Computed values

Task: estimate the r2SCAN with HSE06 band edges result for a PtSn2 contact on 6H-SiC(0001) (remark: this method failed its lab check).
Answer: electron barrier 1.16 eV and hole barrier 1.75 eV

Task: estimate the r2SCAN+rVV10 with HSE06 band edges result for barium germanate (001) covered by silver(100) (remark: this method failed a lab check: a barrier's change between two metals on one substrate).
Answer: electron barrier 1.57 eV and hole barrier 3.94 eV

Q: What does r2SCAN with HSE06 band edges give for a copper contact on zinc sulfide (110) (remark: this method failed a lab check: a barrier's change between two contacts on one III–V crystal; this method failed a lab check: a barrier's change between two nitrides or other such compounds on Si or Ge)?
A: The electron barrier is 1.53 eV and the hole barrier is 1.83 eV.
In experiments on Cu on ZnS, the Schottky barrier for electrons is 1.75 eV (300 K, vacuum cleaved, photoresponse).

Task: estimate the r²SCAN result for gold contact on InP, Au(001)/InP(001), with sulfur on the phosphorus site at the interface (1.43×10¹⁴/cm²) (remark: a lone dopant may differ; an idealized interface; this method failed its lab check on Si and Ge).
Answer: electron barrier 0.05 eV and hole barrier 0.98 eV

Q: What does r2SCAN+rVV10 with HSE06 band edges give for calcium peroxide (001) covered by zirconium nitride (100) (remark: this method failed a lab check: a barrier's change between two metals on one substrate)?
A: The electron barrier is 4.43 eV and the hole barrier is 0.68 eV.

Q: What does r2SCAN+rVV10 with HSE06 band edges give for cobalt(II) fluoride (110) covered by AuSn4(010) (remark: this method failed a lab check: a barrier's change between two metals on one substrate)?
A: The electron barrier is 2.03 eV and the hole barrier is 2.94 eV.

Task: estimate the r2SCAN with HSE06 band edges result for an Ir2Si contact on silicon(001) (remark: this method failed its lab check).
Answer: electron barrier 0.74 eV and hole barrier 0.38 eV

Task: estimate the r2SCAN+rVV10 with HSE06 band edges result for lanthanum lutetium oxide (100) covered by scandium monogermanide (010) (remark: this method failed a lab check: a barrier's change between two metals on one substrate).
Answer: electron barrier 2.46 eV and hole barrier 4.09 eV